DFT results

When MgRuIrGe(110) in F-43m (film 8.5 angstroms in thickness) is calculated with GGA-PBEsol, the workfunction is 4.46 eV.

When SrIn2Bi(100) in Pmmn (film 9.7 angstroms in thickness) is calculated with HSE, the workfunction is 3.52 eV.

We ran GGA-PBEsol on a (010) film of Ba3IrO6 (about 12 Å thick (on the ordered crystal's own axes), with Se for the outermost O) and found that its workfunction is 4.04 eV.

We ran r²SCAN on ZrIrGa2(001) in Cmcm (film 12.8 angstroms in thickness) and found that its workfunction is 4.33 eV.

When ZrMoN2(10-10) in P31m (film 10.6 angstroms in thickness) is calculated with GGA-PBEsol, the workfunction is 3.54 eV.

When TiTa2WN4(11-20) in P3m1 (film 4.3 angstroms in thickness) is calculated with r2SCAN+D3(BJ)+SOC, the workfunction is 4.20 eV.

We ran r²SCAN on CrRu2Zn(110) in P4/mmm (film 8.1 angstroms in thickness) and found that its workfunction is 4.85 eV.

We ran r²SCAN on the (11-20) surface of CaLaPd4Ge2 in P-6m2 (4.3 Å film) and found that its workfunction is 3.42 eV.

When the (100) surface of Fe2NiP in I-4 (8.9 Å film) is calculated with r²SCAN, the workfunction is 4.44 eV.

When YCu4Zn2(100) in I4/mmm (film 15.9 angstroms in thickness) is calculated with GGA-PBEsol, the workfunction is 4.26 eV.

We ran EV93 on ordered Zr0.25Ti0.75N(100) in I4/mmm (film 10.8 angstroms in thickness) and found that its workfunction is 2.01 eV.

When Hf3RhCu2(110) in P4/mmm (film 9.2 angstroms in thickness) is calculated with HSE12, the workfunction is 3.97 eV.

We ran DFT-LDA on PtAg3(010) in C2/m (film 5.7 angstroms in thickness) and found that its workfunction is 4.74 eV.

When the (11-20) surface of YScSe2 in P-3m1 (9.5 Å film) is calculated with MS-PBEl, the workfunction is 2.64 eV.

We ran PBEsol+D3(BJ) on AuSn3Sb(001) in P2_1/c (film 17.8 angstroms in thickness) and found that its workfunction is 4.13 eV.

We ran HSE on Bi2InSbTe6(010) in Imm2 (film 9.5 angstroms in thickness) (remark: doubtful: the cells may differ in a second way, such as a distortion that only some of them made, so their differences needn't come from the stated change) and found that its workfunction is 4.29 eV.

We ran HSE on NbNi8(100) in I4/mmm (film 3.7 angstroms in thickness) (remark: doubtful) and found that its workfunction is 4.42 eV.

When CrRh2Te4(110) in C2/m (film 3.8 angstroms in thickness) is calculated with r²SCAN (remark: doubtful), the workfunction is 4.47 eV.

We ran HSEsol on TiNb2(101) in I4/mmm (film 12.4 angstroms in thickness) and found that its workfunction is 3.60 eV.

We ran GGA-PBEsol on the (10-10) surface of PtAg5 in P-62m (17.0 Å film) and found that its workfunction is 4.33 eV.

When ordered Sr0.5Ca1.5Ge(110) in Pmc2_1 (film 4.3 angstroms in thickness) is calculated with HSE (remark: doubtful: the k-mesh, or the interpolation on it, may be too coarse), the workfunction is 2.58 eV.

When a film, in (110) orientation, of TiTaMoIr (~9 Å thick, outermost Ir replaced by Ni) is calculated with r²SCAN, the workfunction is 4.52 eV.

We ran HSE on Zr3Sn(001) in Cmcm (film 7.7 angstroms in thickness) and found that its workfunction is 4.03 eV.

When MgScAu2(110) in Fm-3m (film 7.0 angstroms in thickness) is calculated with HSE12s, the workfunction is 3.76 eV.

When Ta3Nb8(001) in C2/m (film 6.2 angstroms in thickness) is calculated with HSE, the workfunction is 3.69 eV.

When a film, in (110) orientation, of RuPtP (~8 Å thick, outermost Pt replaced by Ir) is calculated with HISS+SOC, the workfunction is 5.00 eV.

When Ni7Al3(010) in C2/m (film 7.3 angstroms in thickness) is calculated with r²SCAN, the workfunction is 4.70 eV.

When YAgCuIn(110) in F-43m (film 7.1 angstroms in thickness) is calculated with WC, the workfunction is 3.53 eV.

We ran MGGAC on a film, in (001) orientation, of nickel monosilicide (~8 Å thick, outermost Ni replaced by Co) and found that its workfunction is 4.72 eV.

When Hf4CN3(110) in P4/mmm (film 4.5 angstroms in thickness) is calculated with r²SCAN, the workfunction is 2.93 eV.

We ran HSE03 on CoPt2(110) in I4/mmm (film 3.8 angstroms in thickness) and found that its workfunction is 5.22 eV.

We ran HSE12s on the (10-10) surface of Ca3Pd2In3Ge in P-62m (19.7 Å film) and found that its workfunction is 3.03 eV.